{"compound": "scheelite-type SrMoO4", "space_group": "I41/a", "system": "Gd at the Mo position, 1 in 4", "method": "DFT-PBEsol", "lattice parameter c [Å]": 11.84, "mean distance between the dopant and its 4 nearest neighbours [Å]": 2.166, "change in average atomic volume [%]": 2.458}
{"compound": "wurtzite MgTe", "space_group": "P63mc", "system": "Sr substituting for Mg, 1 in 24", "method": "MACE-MPA-0 (machine-learned potential)", "substitution energy [eV]": -0.81}
{"compound": "MgHg2Te3", "space_group": "Imm2", "method": "MACE-MPA-0 (machine-learned potential)", "ΔEf [eV per atom]": -0.42}
{"compound": "thortveitite-type Sc2Ge2O7", "system": "Se at the Ge position, 1 in 8", "method": "DFT-PBEsol", "substitution energy [eV]": 4.11}
{"compound": "ZnMoN2(11-20) surface", "space_group": "P63/mmc", "system": "5.8 Å film", "method": "SG4", "CBM depth below vacuum [eV]": 3.83}
{"compound": "CaScPt2Al(100) surface", "space_group": "I-4m2", "system": "10.4 Å film", "method": "DFT-PBEsol", "average DOS within approximately ±0.2 eV of the Fermi level [states/eV per atom]": 0.572}
{"compound": "Li", "system": "(0001) film, about 15 Å thick", "method": "AM05", "average DOS within approximately ±0.2 eV of the Fermi level [states/eV per atom]": 0.508}
{"compound": "WNi3Zn2(110) surface", "space_group": "P4/mmm", "system": "11.3 Å film", "method": "DFT-HSE06", "average DOS within approximately ±0.2 eV of the Fermi level [states/eV per atom]": 0.351}
{"compound": "quadruple perovskite CaCu3Mn4O12", "space_group": "Im-3", "system": "Fe substituting for Mn, 12.5% Fe", "method": "PBEsol+U", "net spin magnetization integrated over the cell [Bohr magnetons]": 31, "max. atomic spin moment ms [Bohr magnetons]": 4.132}
{"compound": "Ti2NiB2", "space_group": "P4/mbm", "method": "DFT-r2SCAN", "average DOS within approximately ±0.4 eV of the Fermi level [states/eV per atom]": 0.553}
{"compound": "RuIrCu", "space_group": "P4/nmm", "method": "DFT-HSE06", "remark": "doubtful: it includes the strain energy of another functional's geometry", "ΔEf [eV per atom]": 0.06}
{"compound": "ilmenite-type ZnTiO3", "space_group": "R-3", "system": "Sb substituting for Zn, 1 in 8", "method": "DFT-r2SCAN", "net spin magnetization integrated over the cell [Bohr magnetons]": 1, "max. atomic spin moment ms [Bohr magnetons]": 0.119}
{"compound": "Cr6MnFe", "space_group": "P4/mmm", "method": "DFT-r2SCAN", "remark": "doubtful", "a [Å]": 4.171, "lattice parameter c [Å]": 5.894}
{"compound": "Rb2Ag2HfTe4", "space_group": "C222", "method": "DFT-r2SCAN", "volume per atom [Å^3/atom]": 35.5}
{"compound": "BaAgI3(001) surface", "space_group": "C2/m", "system": "15.2 Å film", "method": "DFT-PBEsol", "E_surf [J/m2]": 0.16}
{"compound": "WB4", "space_group": "P63/mmc", "method": "DFT-r2SCAN", "a [Å]": 2.950, "lattice parameter c [Å]": 10.95, "mass density [g cm⁻³]": 9.133, "mean nearest-neighbor separation [Å]": 1.823, "smallest interatomic separation [Å]": 1.720}